Computed values

[PBEsol on rescaled r2SCAN geometries] VC in Fm-3m, H trapped at a vacancy of V, H with 5 V in its coordination shell, host C pushed out of the lattice sites, energy to create the vacancy included, H supplied by H2 gas, V removed to a pure V reservoir (remark: not checked against measurements; run without spin, though r2SCAN would give the crystal moments): dissolution energy neglecting zero-point vibrations = 3.65 eV, ΔE_sol (with r2SCAN ZPE correction) = 3.67 eV